At the r2SCAN ΔSCF level, a Ga atom (neighbours O at 1.81, 1.82, 1.86 and 1.89 Å; nearest metal Zn at 2.92 Å; 2.44 Å from the defect) at interstitial H (charge +1; as a hydroxyl; nearest metals Ga at 2.4 Å, In at 2.7 Å, Ga at 3.0 Å, Zn at 3.1 Å and Ga at 3.4 Å) in a-InGaZnO (In:Ga:Zn = 1:4:1) (remark: not checked against measurements; a learned potential made the glass; without the cell's charged background, about 0.2 eV higher per unit of positive charge) shows a core-level Ga 2p binding-energy shift (relative to its element's mean in the defect-free film) of 0.09 eV.
At the HSE06 ΔSCF on r2SCAN geometries level, a Ga atom (with a share of the trapped electrons; neighbours O at 1.90, 1.90 and 1.91 Å; nearest metal Ga at 2.39 Å; 2.25 Å from the defect) at an O vacancy holding one H (charge -1; as H on metal; the missing O was bonded to 3 Ga; nearest metals Ga at 1.9 Å, Ga at 2.2 Å, Ga at 2.5 Å, Ga at 2.5 Å and Ga at 2.9 Å) in indium gallium oxide (amorphous, 1 In per 2 Ga) (remark: not checked against measurements; a learned potential made the glass; metals trap two of the electrons, and in HSE06 such forms are almost never as stable as charge +1; includes a lasting rearrangement of the glass; without the cell's charged background, about 0.2 eV higher per unit of positive charge) shows a core-level Ga 2p binding-energy shift (relative to its element's mean in the defect-free film) of -0.68 eV.
At the PBEsol ΔSCF on HSE06 geometries level, a Ga atom (bonded to 4 O at 1.81 to 1.86 Å; 3.4 Å from the defect's centre; 0.2 Å into the amorphous In3GaZn2O8 from the interface) at an O vacancy with added NH (charge +6; 0.6 Å into the amorphous In3GaZn2O8 from the interface) in a stack of amorphous Al2O3/amorphous In3GaZn2O8 heterostructure (remark: atoms' shifts narrowly missed their lab check; one small model of the interface; includes a wider rearrangement of the stack; an unsure alignment; atoms move off their sites; the passivant doesn't stay bonded at the defect) shows a core-level Ga 2p binding-energy shift (relative to the same atom without the defect) of 0.61 eV, an initial-state part of the Ga 2p shift (relative to the same atom without the defect) of 0.63 eV and a final-state (screening) part of the Ga 2p shift (relative to the same atom without the defect) of -0.02 eV.
At the LAK ΔSCF on r2SCAN geometries level, a Ga atom (with a share of the trapped electrons; neighbours O at 1.83, 1.89 and 1.96 Å; nearest metal Zn at 2.55 Å; 1.4 Å from the defect) at an O vacancy (charge 0; the missing O was bonded to 1 Ga and 3 Zn; nearest metals Ga at 1.4 Å, Zn at 1.6 Å, Zn at 2.2 Å, Zn at 2.3 Å and Zn at 3.2 Å) in amorphous Ga-Zn oxide (Ga:Zn = 1:2) (remark: not checked against measurements; a learned potential made the glass) shows a core-level Ga 2p binding-energy shift (relative to its element's mean in the defect-free film) of -1.10 eV.
At the HSE06 ΔSCF on r2SCAN geometries level, a Ga atom (with a share of the trapped electrons; neighbours O at 1.91, 1.96 and 2.01 Å; nearest metal In at 2.78 Å; 1.56 Å from the defect) at an O vacancy with one H 2.2 Å away (charge -1; as H on metal; the missing O was bonded to 3 In and 1 Ga; the metals nearest to the vacant site are Ga at 1.6 Å, In at 2.2 Å, In at 2.5 Å, In at 2.5 Å and Ga at 3.4 Å) in amorphous In-Ga-Zn oxide (In:Ga:Zn = 2:1:2) (remark: not checked against measurements; a learned potential made the glass; it may ionize in a larger cell; metals trap two of the electrons, and in HSE06 such forms are almost never as stable as charge +1; without the cell's charged background, about 0.2 eV higher per unit of positive charge) shows a core-level Ga 2p binding-energy shift (relative to its element's mean in the defect-free film) of -0.47 eV.
According to PBEsol ΔSCF on HSE06 geometries, a Ga atom (bonded to 3 N at 1.94 to 1.98 Å; 1.9 Å from the defect's centre; 4.0 Å into the Al0.25Ga0.75N from the interface at the N face (000-1) of Al0.25Ga0.75N) at an N vacancy (charge +1; 3.3 Å into the Al0.25Ga0.75N from the interface at the N face (000-1) of Al0.25Ga0.75N) in a stack of slab of Al0.25Ga0.75N with Si3N4-covered polar faces (remark: atoms' shifts narrowly missed their lab check; one small model of the interface) has a core-level Ga 2p binding-energy shift (relative to the mean line inside the Al0.25Ga0.75N without the defect) of 0.43 eV, an initial-state part of the Ga 2p shift (relative to the mean line inside the Al0.25Ga0.75N without the defect) of 0.85 eV and a final-state (screening) part of the Ga 2p shift (relative to the mean line inside the Al0.25Ga0.75N without the defect) of -0.42 eV.
At the r2SCAN ΔSCF level, a Ga atom (neighbours O at 1.85, 1.88, 1.94 and 1.95 Å; H at 1.77 Å; nearest metal Ga at 2.93 Å; 1.77 Å from the defect) at interstitial H (charge -1; as H on metal; nearest metals Ga at 1.8 Å, In at 2.1 Å, In at 2.3 Å, In at 3.0 Å and Ga at 3.3 Å) in indium gallium oxide (amorphous, 1 In per 1 Ga) (remark: not checked against measurements; a learned potential made the glass; usually not the lowest form at this charge; without the cell's charged background, about 0.2 eV higher per unit of positive charge) shows a core-level Ga 2p binding-energy shift (relative to its element's mean in the defect-free film) of -0.45 eV.
At the LAK ΔSCF on r2SCAN geometries level, a Ga atom (with a share of the trapped electrons; neighbours O at 1.88, 1.89 and 2.01 Å; nearest metal In at 2.80 Å; 1.45 Å from the defect) at an O vacancy (charge 0; the missing O was bonded to 2 In, 1 Ga and 1 Zn; nearest metals Ga at 1.4 Å, In at 2.0 Å, In at 2.2 Å, Zn at 2.6 Å and Ga at 3.2 Å) in a-InGaZnO (In:Ga:Zn = 3:1:1) (remark: not checked against measurements; a learned potential made the glass; it may ionize in a larger cell) shows a core-level Ga 2p binding-energy shift (relative to its element's mean in the defect-free film) of -0.69 eV.
At the HSE06 ΔSCF on r2SCAN geometries level, the Ga–O complex (Ga_Si–O_C) in 4H-SiC (4H polytype, charge +1, on the Si site with 4 C at 1.89 to 1.90 Å and the C site with 4 Si at 1.88 to 1.90 Å, atom: Ga with 3 C at 1.94 Å and 1 O at 2.30 Å, part of the defect) (remark: such values missed their lab check, which had only other elements) shows a core-level Ga 2p binding-energy shift (relative to Ga on Si's site at charge -1) of 1.75 eV.
According to HSE06 ΔSCF, a Ga atom (bonded to 3 O at 1.93 to 2.13 Å; 1.5 Å from the defect's centre; 3.8 Å into the β-Ga2O3 from the interface) at an O vacancy (charge 0; 3.1 Å into the β-Ga2O3 from the interface) in a stack of β-phase Ga2O3(-201) with an amorphous Al2O3 overlayer (remark: atoms' shifts narrowly missed their lab check; one small model of the interface; the glass has partly ordered) has a core-level Ga 2p binding-energy shift (relative to the same atom without the defect) of -0.97 eV.
At the HSE06 ΔSCF on r2SCAN geometries level, O on P's site next to interstitial H in zinc-blende GaP in F-43m (charge +2, atom: Ga with 1 O at 2.06 Å and 3 P at 2.32 to 2.38 Å, 2.1 Å from the defect) (remark: such values missed their lab check, which had only other elements; one k-point can split like atoms by about 0.3 eV) shows a core-level Ga 2p binding-energy shift (relative to the perfect crystal) of 1.03 eV.
According to r2SCAN ΔSCF, a metal with a share of the trapped electrons at interstitial H (charge -1; with two electrons trapped on metals) in indium gallium oxide (amorphous, 2 In per 1 Ga) (remark: not checked against measurements; a learned potential made the glass; without the cell's charged background, about 0.2 eV higher per unit of positive charge; most sites may ionize in a larger cell; some sites aren't minima in HSE06; most sites include a lasting rearrangement of the glass; most sites are probably less stable than at charge +1) has a core-level Ga 2p binding-energy shift (relative to its element's mean in the defect-free film, mean over 10 sites where that is Ga) of -0.50 eV, a core-level Ga 2p binding-energy shift (relative to its element's mean in the defect-free film, lowest of 10 sites where that is Ga) of -0.87 eV and a core-level Ga 2p binding-energy shift (relative to its element's mean in the defect-free film, highest of 10 sites where that is Ga) of -0.18 eV.
At the r2SCAN ΔSCF level, a Ga atom (neighbours O at 1.78, 1.82, 1.89 and 1.94 Å; nearest metal Ga at 2.66 Å; 3.71 Å from the defect) at an O vacancy (charge +2; the missing O was bonded to 2 In and 2 Ga; nearest metals Ga at 1.7 Å, Ga at 2.2 Å, In at 2.5 Å, In at 2.9 Å and Ga at 3.1 Å) in indium gallium oxide (amorphous, 1 In per 5 Ga) (remark: not checked against measurements; a learned potential made the glass; includes a lasting rearrangement of the glass; without the cell's charged background, about 0.2 eV higher per unit of positive charge) shows a core-level Ga 2p binding-energy shift (relative to its element's mean in the defect-free film) of 0.61 eV.
At the HSE06 ΔSCF level, a Ga atom (bonded to 3 N at 1.95 to 1.97 Å; 1.9 Å from the defect's centre; 3.5 Å into the Al0.25Ga0.75N from the interface at the Ga face (0001) of Al0.25Ga0.75N) at an N vacancy (charge +1; 4.0 Å into the Al0.25Ga0.75N from the interface at the Ga face (0001) of Al0.25Ga0.75N) in a stack of Al2O3/Al0.25Ga0.75N(0001) (remark: atoms' shifts narrowly missed their lab check; one small model of the interface; the glass has partly ordered) shows a core-level Ga 2p binding-energy shift (relative to the mean line inside the Al0.25Ga0.75N without the defect) of 0.57 eV.
According to r2SCAN ΔSCF, a metal with a share of the trapped electrons at interstitial H (charge -1; with two electrons trapped on metals) in am-Ga2O3 (remark: not checked against measurements; a learned potential made the glass; without the cell's charged background, about 0.2 eV higher per unit of positive charge; some sites may ionize in a larger cell; most sites include a lasting rearrangement of the glass) has a core-level Ga 2p binding-energy shift (relative to its element's mean in the defect-free film, mean over 60 sites where that is Ga) of -0.58 eV, a core-level Ga 2p binding-energy shift (relative to its element's mean in the defect-free film, lowest of 60 sites where that is Ga) of -1.69 eV, a core-level Ga 2p binding-energy shift (relative to its element's mean in the defect-free film, highest of 60 sites where that is Ga) of 0.24 eV, a core-level Ga 2p binding-energy shift (relative to its element's mean in the defect-free film, mean over the 45 sites where it's bonded to 3 O) of -0.58 eV and a core-level Ga 2p binding-energy shift (relative to its element's mean in the defect-free film, mean over the 14 sites where it's bonded to 4 O) of -0.61 eV.
At the LAK ΔSCF on r2SCAN geometries level, a Ga atom (neighbours O at 1.81, 1.81, 1.84 and 1.86 Å; nearest metal Ga at 3.16 Å) in a-InGaZnO (In:Ga:Zn = 2:3:1) (defect-free, quenched sample 6) (remark: not checked against measurements; a learned potential made the glass) shows a core-level Ga 2p binding-energy shift (relative to its element's mean in the defect-free film) of 0.12 eV.
At the LAK ΔSCF on r2SCAN geometries level, a Ga atom (with a share of the trapped electrons; neighbours O at 1.88, 1.93 and 1.98 Å; H at 2.05 Å; nearest metal Ga at 2.42 Å; 1.47 Å from the defect) at an O vacancy holding one H (charge -1; as H on metal; the missing O was bonded to 3 Ga; nearest metals Ga at 1.5 Å, Ga at 1.7 Å, Ga at 2.1 Å, Zn at 3.6 Å and Ga at 3.6 Å) in gallium zinc oxide (amorphous, 2 Ga per 1 Zn) (remark: not checked against measurements; a learned potential made the glass; metals trap two of the electrons; without the cell's charged background, about 0.2 eV higher per unit of positive charge) shows a core-level Ga 2p binding-energy shift (relative to its element's mean in the defect-free film) of -0.41 eV.
At the r2SCAN ΔSCF level, a Ga atom (neighbours O at 1.83, 1.84 and 1.85 Å; H at 1.52 Å; nearest metal Ga at 2.97 Å; 1.52 Å from the defect) at an O vacancy with one H 3.1 Å away (charge -1; as H on metal; the missing O was bonded to 1 In, 2 Ga and 1 Zn; the metals nearest to the vacant site are Zn at 1.6 Å, In at 2.0 Å, Ga at 2.3 Å, In at 3.2 Å and Ga at 3.4 Å) in a-InGaZnO4 (low density, 5.24 g/cc) (remark: not checked against measurements; a learned potential made the glass; it may ionize in a larger cell; metals trap two of the electrons, and in HSE06 such forms are almost never as stable as charge +1; without the cell's charged background, about 0.2 eV higher per unit of positive charge) shows a core-level Ga 2p binding-energy shift (relative to its element's mean in the defect-free film) of -0.45 eV.
According to HSE06 ΔSCF on r2SCAN geometries, a Ga atom (neighbours O at 1.82, 1.83, 1.85 and 1.87 Å; nearest metal Zn at 3.05 Å) in a-InGaZnO (In:Ga:Zn = 1:3:6) (defect-free, quenched sample 6) (remark: not checked against measurements; a learned potential made the glass) has a core-level Ga 2p binding-energy shift (relative to its element's mean in the defect-free film) of -0.30 eV.
At the r2SCAN ΔSCF level, the Ga–vacancy complex (Ga_In–V_In) in cubic In2O3 (charge -1, on the In site with 6 O at 2.13 to 2.23 Å, atom: Ga with 5 O at 1.88 to 2.12 Å, part of the defect) (remark: such values missed their lab check, which had only other elements) shows a core-level Ga 2p binding-energy shift (relative to Ga on In's site at charge 0) of -0.37 eV, an initial-state part of the Ga 2p shift (relative to Ga on In's site at charge 0) of -0.34 eV and a final-state (screening) part of the Ga 2p shift (relative to Ga on In's site at charge 0) of -0.03 eV.
At the LAK ΔSCF on r2SCAN geometries level, a Ga atom (neighbours O at 1.89, 1.90, 1.93 and 2.25 Å; H at 1.62 Å; nearest metal Zn at 2.91 Å; 1.62 Å from the defect) at an O vacancy holding two H (charge 0; as two H on metals; the missing O was bonded to 2 Ga and 1 Zn; nearest metals Ga at 1.7 Å, Zn at 2.6 Å, Ga at 2.6 Å, Ga at 3.1 Å and Ga at 3.1 Å) in a-InGaZnO (In:Ga:Zn = 1:2:1) (remark: not checked against measurements; a learned potential made the glass; includes a lasting rearrangement of the glass) shows a core-level Ga 2p binding-energy shift (relative to its element's mean in the defect-free film) of -0.01 eV.
At the r2SCAN ΔSCF level, a Ga atom (with a share of the trapped electrons; neighbours O at 1.90, 1.92 and 2.12 Å; nearest metal Zn at 2.34 Å; 1.74 Å from the defect) at an O vacancy (charge 0; the missing O was bonded to 1 In, 1 Ga and 2 Zn; nearest metals Ga at 1.7 Å, Zn at 2.0 Å, In at 2.4 Å, Zn at 2.5 Å and Ga at 3.2 Å) in a-InGaZnO (In:Ga:Zn = 3:2:1) (remark: not checked against measurements; a learned potential made the glass) shows a core-level Ga 2p binding-energy shift (relative to its element's mean in the defect-free film) of -0.56 eV.
According to r2SCAN ΔSCF on HSE06 geometries, a Ga atom (bonded to 3 O at 1.85 to 1.97 Å and 1 Zn at 2.48 Å; 1.4 Å from the defect's centre; 1.1 Å into the amorphous In3GaZn2O8 from the interface) at an O vacancy (charge 0; 0.5 Å into the amorphous In3GaZn2O8 from the interface) in a stack of amorphous HfO2/amorphous In3GaZn2O8 heterostructure (remark: atoms' shifts narrowly missed their lab check; one small model of the interface) has a core-level Ga 2p binding-energy shift (relative to the same atom without the defect) of -0.28 eV.
At the r2SCAN ΔSCF on HSE06 geometries level, a Ga atom (bonded to 1 F at 1.77 Å and 3 N at 1.93 to 1.96 Å; bonded to the added F; 0.8 Å into the GaN from the interface at the Ga face (0001) of GaN) at an O vacancy with added 2 F (charge 0; 0.9 Å into the amorphous SiO2 from the interface at the Ga face (0001) of GaN) in a stack of slab of GaN with SiO2-covered polar faces (remark: atoms' shifts narrowly missed their lab check; one small model of the interface) shows a core-level Ga 2p binding-energy shift (relative to the same atom without the defect) of -0.71 eV.
At the PBEsol ΔSCF on r2SCAN geometries level, the Be–Ga complex (Be_Al–Ga_Al) in AlN (charge -1, atom: Ga with 4 N at 1.93 to 1.97 Å, part of the defect) (remark: such values missed their lab check, which had only other elements) shows a core-level Ga 2p binding-energy shift (relative to Ga on Al's site at charge 0) of -0.57 eV.
At the HSE06 ΔSCF level, a Ga atom (bonded to 4 O at 1.78 to 1.96 Å; bonded to the added O; 5.4 Å into the amorphous InGaZnO4 from the interface) at interstitial O (charge +1; spin moment 1 μB; 5.5 Å into the amorphous InGaZnO4 from the interface) in a stack of amorphous Al2O3/amorphous InGaZnO4 heterostructure (remark: atoms' shifts narrowly missed their lab check; one small model of the interface; the mean of any spin-split line; includes a wider rearrangement of the stack) shows a core-level Ga 2p binding-energy shift (relative to the same atom without the defect) of 0.60 eV.
According to HSE06 ΔSCF on r2SCAN geometries, a metal with a share of the trapped electrons at interstitial H (charge -1; with two electrons trapped on metals) in a-InGaZnO (In:Ga:Zn = 3:1:2) (remark: not checked against measurements; a learned potential made the glass; without the cell's charged background, about 0.2 eV higher per unit of positive charge; most sites may ionize in a larger cell; some sites include a lasting rearrangement of the glass; most sites are probably less stable than at charge +1) has a core-level Ga 2p binding-energy shift (relative to its element's mean in the defect-free film, mean over 7 sites where that is Ga) of -0.72 eV, a core-level Ga 2p binding-energy shift (relative to its element's mean in the defect-free film, lowest of 7 sites where that is Ga) of -1.17 eV and a core-level Ga 2p binding-energy shift (relative to its element's mean in the defect-free film, highest of 7 sites where that is Ga) of -0.22 eV.
At the HSE06 ΔSCF on r2SCAN geometries level, the Ga–vacancy complex (Ga_Ge–V_O) in rutile GeO2 in P4_2/mnm, tetragonal (charge -1, atom: Ga with 5 O at 1.87 to 1.91 Å, part of the defect) (remark: such values missed their lab check, which had only other elements) shows a core-level Ga 2p binding-energy shift (relative to Ga on Ge's site at charge -1) of 0.36 eV.
At the r2SCAN ΔSCF on HSE06 geometries level, a Ga atom (bonded to 2 O at 1.84 to 1.97 Å and 2 N at 1.94 to 1.95 Å; 2.1 Å from the defect's centre; 0.3 Å into the GaN from the interface at the Ga face (0001) of GaN) at interstitial H (charge +1; 1.3 Å into the GaN from the interface at the Ga face (0001) of GaN) in a stack of Al2O3/GaN(0001) (remark: atoms' shifts narrowly missed their lab check; one small model of the interface; the glass has partly ordered) shows a core-level Ga 2p binding-energy shift (relative to the mean line inside the GaN without the defect) of 1.20 eV.
According to r2SCAN ΔSCF, Be incorporated on the Ga sublattice (Be_Ga) in GaAs (charge -1, atom: Ga with 4 As at 2.45 to 2.47 Å, 3.9 Å from the defect) (remark: such values missed their lab check, which had only other elements; one k-point can split like atoms by about 0.3 eV) has a core-level Ga 2p binding-energy shift (relative to the perfect crystal) of -0.27 eV, an initial-state part of the Ga 2p shift (relative to the perfect crystal) of -0.27 eV and a final-state (screening) part of the Ga 2p shift (relative to the perfect crystal) of 0.00 eV.
According to LAK ΔSCF on r2SCAN geometries, a Ga atom (neighbours O at 1.83, 1.83, 1.84 and 1.85 Å; nearest metal Ga at 2.79 Å; 3.03 Å from the defect) at interstitial H (charge +1; as a hydroxyl; nearest metals Ga at 2.4 Å, Ga at 2.5 Å, Ga at 2.9 Å, Ga at 3.0 Å and Ga at 3.0 Å) in gallium zinc oxide (amorphous, 5 Ga per 1 Zn) (remark: not checked against measurements; a learned potential made the glass; without the cell's charged background, about 0.2 eV higher per unit of positive charge) has a core-level Ga 2p binding-energy shift (relative to its element's mean in the defect-free film) of 0.18 eV.
According to r2SCAN ΔSCF, Ir in an interstitial position (Ir_i) in GaN (charge -1, atom: Ga with 2 N at 1.86 to 1.90 Å and 1 Ir at 2.19 Å, 2.2 Å from the defect) (remark: such values missed their lab check, which had only other elements) has a core-level Ga 2p binding-energy shift (relative to the perfect crystal) of -0.42 eV, an initial-state part of the Ga 2p shift (relative to the perfect crystal) of -0.03 eV and a final-state (screening) part of the Ga 2p shift (relative to the perfect crystal) of -0.39 eV.